Computed values

Q: What does DFT (PBEsol) give for Ge2SnSiO8 [Immm] (-2.4% biaxial strain in the (010) plane, other dimensions held)?
A: The harmonic mean of the directional hole effective masses is 1.271 m_e and the average in-plane normal stress (+ tensile, − compressive) is -17.58 GPa.

Task: estimate the DFT (PBE) result for Cs2CdSe2O6 [R-3m] (remark: doubtful).
Answer: harmonic mean of the directional hole effective masses 6.609 m_e

Task: estimate the mBJ result for Mg2SnGeN4 [Pc] ((100)-plane biaxial strain: -0.75%).
Answer: harmonic mean of the directional hole effective masses 0.899 m_e

Task: estimate the DFT (r2SCAN) result for PbBi2TiO6 [R3] ((0001)-plane biaxial strain: -1%).
Answer: harmonic mean of the directional hole effective masses 0.974 m_e, total energy per atom referenced to zero strain 1.957 meV atom⁻¹ and average in-plane normal stress (+ tensile, − compressive) -2.005 GPa

Q: What does DFT (PBEsol) give for Ag2MnGeS4 [I-42m] (remark: not the ground state)?
A: The harmonic mean of the directional hole effective masses is 0.667 m_e and the maximum local spin moment is 4.166 μB.

Task: estimate the DFT (PBE) result for cadmium pyrotantalate [Fd-3m].
Answer: harmonic mean of the directional hole effective masses 1.836 m_e

Task: estimate the WC result for a free-standing 2D crystal of Bi2Te2Se (biaxially strained in plane by +1.6%).
Answer: harmonic mean of the directional hole effective masses 0.573 m_e

Task: estimate the DFT (LDA) result for Al2PAs [P3m1].
Answer: harmonic mean of the directional hole effective masses 0.332 m_e

Task: estimate the r2SCAN+rVV10 result for Pb3ZrTi2O9 [Cmmm] (at 4 GPa).
Answer: harmonic mean of the directional hole effective masses 0.476 m_e

Task: estimate the DFT (PBE) result for Li6SbBi [R-3m] ((0001)-plane biaxial strain: +1%).
Answer: harmonic mean of the directional hole effective masses 0.206 m_e, total energy per atom referenced to zero strain 1.033 meV atom⁻¹ and average in-plane normal stress (+ tensile, − compressive) 0.873 GPa

Task: estimate the WC result for lithium aluminum disulfide [P3m1] (remark: doubtful).
Answer: harmonic mean of the directional hole effective masses 0.907 m_e

Q: What does DFT (PBE) give for KNaH4N2 [Pm] (under 1.5 GPa)?
A: The harmonic mean of the directional hole effective masses is 1.233 m_e.

Task: estimate the SCAN result for KScHf2O6 [Amm2].
Answer: harmonic mean of the directional hole effective masses 1.757 m_e

Q: What does DFT (r2SCAN) give for tetragonal tungsten trioxide [P4/nmm] (remark: doubtful)?
A: The harmonic mean of the directional hole effective masses is 1.623 m_e.

Task: estimate the DFT (PBEsol) result for Cd5Be2S7 [R3m].
Answer: harmonic mean of the directional hole effective masses 0.432 m_e

Task: estimate the DFT (r2SCAN) result for InGa2AlO6 [Cm] (under 3 GPa) (remark: doubtful).
Answer: harmonic mean of the directional hole effective masses 5.309 m_e

Q: What does DFT (PBE) give for Ga5P2As3 [I-4m2]?
A: The harmonic mean of the directional hole effective masses is 0.109 m_e.

Q: What does PBE+D3(BJ) give for beta-BiI [C2/m] (+1.2% biaxial strain in the (100) plane)?
A: The harmonic mean of the directional hole effective masses is 0.260 m_e, the total energy per atom referenced to zero strain is 1.080 meV atom⁻¹ and the average in-plane normal stress (+ tensile, − compressive) is 0.374 GPa.

Task: estimate the RPBE+D3 result for AuCuBr2 [P-4m2].
Answer: harmonic mean of the directional hole effective masses 0.426 m_e

Task: estimate the DFT (PBE) result for Sc2GeSiO7 [Cm] (shear strain of +3% between the [010] and [001] directions) (remark: doubtful).
Answer: harmonic mean of the directional hole effective masses 3.024 m_e

Q: What does DFT (r2SCAN) give for α-LiH2N ((110)-plane biaxial strain: -3%) (remark: doubtful)?
A: The harmonic mean of the directional hole effective masses is 3.622 m_e.

Q: What does DFT (r2SCAN) give for Mg3ZnS2Se2 [I4/mmm] (uniaxially strained by +1.5% along [100])?
A: The harmonic mean of the directional hole effective masses is 0.442 m_e.

Task: estimate the DFT (PBEsol) result for InGa2P3 [P3m1] (+1.5% biaxial strain in the (0001) plane, other dimensions held).
Answer: harmonic mean of the directional hole effective masses 0.172 m_e, total energy per atom referenced to zero strain 5.244 meV atom⁻¹ and average in-plane normal stress (+ tensile, − compressive) 2.609 GPa

Task: estimate the DFT (r2SCAN) result for Mg2CdSn5O8 [Pm] (remark: doubtful: the gap is so narrow that the bands may be inverted).
Answer: harmonic mean of the directional hole effective masses 1.571 m_e